## wurtzite aluminum nitride (No. 186), boron substitutional on aluminum paired with a scandium substitutional on aluminum (B$_\text{Al}$–Sc$_\text{Al}$), charge +1, spin 1/2, about Cs symmetry, nucleus: B with 3 N at 1.48 to 1.53 Å, part of the defect, 2.77 Å from the atom with the most spin
hybrid DFT (HSE06) results
remark: in a test radical the isotropic part was over 25% off the all-electron value
a$_{iso}$(¹¹B): 0.16 MHz
¹¹B anisotropic hyperfine constant b (A∥ = a + 2b): 0.68 MHz

## W(110) (clean), band of the rock of CH3 bonded to C (mixed with the twist of CH2 bonded to C and S; the higher in wavenumber of 2 such; one mode per cell) at the reacting site after the step EtSH → SEt* + H* (EtSH dissociates at a bond to H), 1.1 nm² per periodic cell
r2SCAN+rVV10 results
remark: not checked against measurements; the product may have lower forms
per-cell infrared absorption intensity for light polarized normal to the surface: 0.4 km/mol